Simulation summary

BaB2VO6 (space group R-3), Hg substituting for B, 1 in 8; r²SCAN+rVV10; net spin moment of the cell: 3 μB; largest spin moment on one atom: 0.891 μB
CuFePd3 (space group Cmcm, no. 63), (100) surface, 7.8 Å film; r2SCAN; largest spin moment on one atom: 3.596 μB
AlCu2Ni3 (space group P-3, no. 147); optB88-vdW; density of states within about 0.4 eV of the Fermi level: 0.873 states/eV per atom
Ca2LaN2 (space group R-3m, no. 166); HSE06+D3(BJ); density of states within about 0.4 eV of the Fermi level: 0.140 states/eV per atom
Hf3Ni2Ta (space group Fmm2, no. 42); r²SCAN+rVV10 (remark: doubtful: it includes the strain energy of another functional's geometry); formation energy: -0.29 eV/atom
Hf5MnSb2 (space group C2/c, no. 15), neutral antisite Mn on the Sb sublattice (Mn_Sb), 32-atom cell, from the pure elements; PBEsol; formation energy: 1.54 eV
Bi3SSbTe5 (space group Cm, no. 8), neutral vacancy on the Bi sublattice (V_Bi) (site 2 of 3), 30-atom cell; rVV10; mean outward shift of the defect site's first shell of neighbours: -0.107 Å; largest shift of a host atom: 0.238 Å
AlZn7 (space group Fm-3m, no. 225), neutral vacancy on the Zn sublattice (V_Zn) (next to 12 Zn), 32-atom cell; PBEsol; density of states within about 0.4 eV of the Fermi level: 0.304 states/eV per atom
HgMgTe2 (space group I-42d, no. 122), (110) surface, 9.1 Å film; r²SCAN+D3(BJ); electron affinity: 3.75 eV
Al3Ru4W (space group I4/mmm, no. 139), neutral vacancy on the W sublattice (V_W), 32-atom cell; r2SCAN; mean outward shift of the defect site's first shell of neighbours: -0.037 Å; largest shift of a host atom: 0.090 Å
Ba2Nb5O9 (space group P4/mmm), Cd substituting for Nb (5-fold site), 1 in 10; rev-vdW-DF2; density of states within about 0.4 eV of the Fermi level: 0.192 states/eV per atom
O2Sr, (100)-oriented film, about 10 Å thick; HSE06; calculated band gap: 4.00 eV